{"formula": "Mo migration along the hcp Ru (10-11)[1-210] symmetric tilt GB", "xc": "DFT (r2SCAN)", "remark": "this method missed its lab check", "vacancy-mediated migration barrier of substitutional Mo on Ru sites along [1-210], as an Mo–vacancy pair [eV]": 1.92, "vacancy-mediated migration barrier of substitutional Mo on Ru sites along [10-1-2], as an Mo–vacancy pair [eV]": 2.58}